Calculated properties

DFT (r2SCAN) run on LaSn2Ge2 in P-3m1 finished: resistivity times mean free path, ρλ (along c) = 20.48 10⁻¹⁶ Ω m²
DFT (PBEsol) run on IrCuAl2 in P-6m2, No. 187, constrained to the NiCuAl2 lattice finished: resistivity times mean free path, ρλ (along c) = 6.691 10⁻¹⁶ Ω m²
DFT (r2SCAN) run on IrCuPt4 in I422, No. 97, constrained to the IrCuAl4 lattice finished: resistivity times mean free path, ρλ (along c) = 7.758 10⁻¹⁶ Ω m²
DFT (r2SCAN) run on LaAg5 in P6/mmm, No. 191 finished: resistivity times mean free path, ρλ (along c) = 8.563 10⁻¹⁶ Ω m²
DFT (PBEsol) run on Ag5In in P-6m2 finished: resistivity times mean free path, ρλ (along c) = 11.68 10⁻¹⁶ Ω m²
DFT (PBEsol) run on Mg3PtCu2 in P4/mmm, No. 123 finished: resistivity times mean free path, ρλ (along c) = 11.21 10⁻¹⁶ Ω m²
DFT (r2SCAN) run on MoCuAl4 in P4/mmm, No. 123 finished: resistivity times mean free path, ρλ (along c) = 14.92 10⁻¹⁶ Ω m²
DFT (PBEsol) run on Ca2NiAuN in P4/mmm finished: resistivity times mean free path, ρλ (along c) = 13.69 10⁻¹⁶ Ω m², Poisson's ratio (Hill average) = 0.273, longitudinal speed of sound in a polycrystal = 4.715 km/s, transverse speed of sound in a polycrystal = 2.636 km/s, elastic Debye temperature = 336.8 K
DFT (PBEsol) run on Y3Ir2Au in P4/mmm, No. 123 finished: resistivity times mean free path, ρλ (along c) = 14.79 10⁻¹⁶ Ω m²
DFT (r2SCAN) run on MgScZnPt in P4mm, No. 99 finished: resistivity times mean free path, ρλ (along c) = 9.442 10⁻¹⁶ Ω m²
DFT (r2SCAN) run on ScNbGe in P4/nmm, No. 129 finished: resistivity times mean free path, ρλ (along c) = 10.69 10⁻¹⁶ Ω m²
DFT (r2SCAN) run on Mo2Ru3Al in P4/mmm, No. 123 finished: resistivity times mean free path, ρλ (along c) = 14.08 10⁻¹⁶ Ω m²
DFT (r2SCAN) run on Zr2AgAl in I4/mmm, No. 139, constrained to the Zr2ZnAl lattice (remark: doubtful) finished: resistivity times mean free path, ρλ (along c) = 17.29 10⁻¹⁶ Ω m²
DFT (r2SCAN) run on HfTi3Pd2 in P4mm, No. 99 finished: resistivity times mean free path, ρλ (along c) = 17.01 10⁻¹⁶ Ω m²
DFT (r2SCAN) run on MoVSi in P4/nmm, No. 129 finished: resistivity times mean free path, ρλ (along c) = 33.09 10⁻¹⁶ Ω m²
DFT (PBEsol) run on BaSrNi2Si2 in P4mm, No. 99, constrained to the BaCaNi2Si2 lattice finished: resistivity times mean free path, ρλ (along c) = 27.30 10⁻¹⁶ Ω m²
DFT (r2SCAN) run on ZrHfSn in P4/nmm finished: resistivity times mean free path, ρλ (along c) = 55.72 10⁻¹⁶ Ω m²
DFT (r2SCAN) run on SrPdCuGe2 in I-4m2, No. 119 finished: resistivity times mean free path, ρλ (along c) = 10.88 10⁻¹⁶ Ω m²
DFT (r2SCAN) run on NbPdGe in I4/mmm, No. 139 finished: resistivity times mean free path, ρλ (along c) = 24.98 10⁻¹⁶ Ω m²
DFT (r2SCAN) run on Mg5Ga in R32, No. 155 finished: resistivity times mean free path, ρλ (along c) = 10.86 10⁻¹⁶ Ω m²
DFT (PBEsol) run on GaGe in P4/nmm finished: resistivity times mean free path, ρλ (along c) = 5.303 10⁻¹⁶ Ω m²
DFT (PBEsol) run on Sc3Zn2Cd in P4/mmm, No. 123, constrained to the Sc3Zn2In lattice finished: resistivity times mean free path, ρλ (along c) = 13.43 10⁻¹⁶ Ω m²
DFT (PBEsol) run on Ge4Si in I4/mmm, No. 139 finished: resistivity times mean free path, ρλ (along c) = 6.526 10⁻¹⁶ Ω m²
DFT (r2SCAN) run on Ba2ZnAgN in P4/mmm, No. 123 finished: resistivity times mean free path, ρλ (along c) = 9.378 10⁻¹⁶ Ω m²
DFT (r2SCAN) run on PtCoSi in P4/nmm, No. 129 finished: resistivity times mean free path, ρλ (along c) = 10.72 10⁻¹⁶ Ω m²
DFT (r2SCAN) run on Y5Te in P4/mmm finished: resistivity times mean free path, ρλ (along c) = 16.52 10⁻¹⁶ Ω m²
DFT (PBEsol) run on Hf2TiC3 in I4/mmm, on the lattice of Hf2ZrC3 finished: resistivity times mean free path, ρλ (along c) = 28.01 10⁻¹⁶ Ω m²
DFT (PBEsol) run on C15 ZrCo2 in Fd-3m, -0.8% uniaxial strain along [001] finished: resistivity times mean free path, ρλ (along c) = 8.328 10⁻¹⁶ Ω m², energy relative to the unstrained cell = 0.569 meV/atom, uniaxial stress, positive in tension = -1.759 GPa
DFT (r2SCAN) run on Ca2IrB in R3m, No. 160 finished: resistivity times mean free path, ρλ (along c) = 36.06 10⁻¹⁶ Ω m²
DFT (r2SCAN) run on YScNb2Ge2 in P4mm, No. 99 finished: resistivity times mean free path, ρλ (along c) = 11.21 10⁻¹⁶ Ω m²
DFT (r2SCAN) run on BaIrRhP2 in I-4m2 (remark: doubtful) finished: resistivity times mean free path, ρλ (along c) = 17.13 10⁻¹⁶ Ω m²
DFT (PBEsol) run on Mg4RhAu in P4/mmm, No. 123, constrained to the Mg4RhCu lattice finished: resistivity times mean free path, ρλ (along c) = 18.21 10⁻¹⁶ Ω m²